Crystal  Symmetry  Functional  HSE06+SOC band gap [eV]  HSE06 spin splitting at the valence band maximum [meV]  Linear-in-k spin-splitting parameter of the valence band edge from HSE06 [eV Å]  Rashba-like share of the spin pattern at the top of the valence band (HSE06 hybrid functional) [%]  Fraction of the valence-band-edge spin texture along a single axis (HSE06) [%]  Overall single-axis fraction of the VBM spin texture (HSE06) [%]
Ag2CdSnTe3S  Cm  HSE06 with spin-orbit coupling  0.53  64  1.06  91  62  59